crystal	symmetry	case	experiment	functional	result
double perovskite barium magnesium tungstate	-	+1.6% (001) biaxial strain	unstrained Ba2MgWO6 (perovskite, Fm-3m): static permittivity = 20 (ceramic, microwave frequency)	GGA-PBEsol	static dielectric constant 24.3
PdAuSn₈	C222, no. 21	-	-	PET-MAD-S 1.6 (machine-learned potential)	volume 24.9 Å³/atom